First-principles data

The band of the Si-H stretch of SiH bonded to Ge and two Si (one mode per cell) at the reacting site after the step H* + H* → H2(g) (at two bonded surface atoms (Si-H and Ge-H)) on Si(110) with a chemisorbed hydrogen overlayer (1.3 nm² surface cell) was studied in rev-vdW-DF2 (remark: not checked against measurements; the product may have lower forms), where its IR band intensity per simulation cell (electric field along the surface normal) equals 10 km/mol. The band of the bend of OH bonded to Si (mixed with the motion of the slab's own bonds; Si-O stretch of OH bonded to Si; 8 modes per cell) on hydroxylated (101) face of α-cristobalite SiO2 with 4.9 OH nm⁻² present as single silanols (1.6 nm² surface cell) was studied in rev-vdW-DF2 (remark: not checked against measurements), where its IR band intensity per simulation cell (electric field along the surface normal) equals 840 km/mol.